Simulation summary

HSE06 gives a manganese-on-indium substitution (MnIn) in zinc-blende InP [F-43m] (total magnetic moment 4 μB for q = 0 and 5 μB for q = -1) (remark: depends on the cell's size; from an extrapolated curve; such barriers missed their lab check, and real ones can be far lower) a classical barrier to electron trapping by the defect in charge state 0, from configuration-coordinate curves of 2.15 eV and a classical hole capture barrier at charge -1 from the configuration coordinate diagram of 0.05 eV.